crystal & symmetry & system & method & remark & result \\
\hline
CsH2I & Pmmn & +2.4% biaxial strain in the (001) plane, other dimensions held & PBEsol & without LO-TO splitting & highest zone-center phonon 4069 cm-1 \\
Zr4SiC2P & P-6m2 & - & PBEsol & - & density 5.963 g/cm³; mean distance to the nearest neighbour 2.420 Å; lattice constant a 3.358 Å; lattice constant c 12.77 Å; mean distance from the Si site to its 6 nearest neighbours 2.824 Å \\
LaPtGe2As & I4mm & - & r2SCAN & - & formation energy -0.8 eV/atom \\
WP$_4$ (tungsten phosphide) & #12 & - & PBEsol & - & longitudinal speed of sound in a polycrystal 6.723 km/s; transverse speed of sound in a polycrystal 3.966 km/s; elastic Debye temperature 518.0 K \\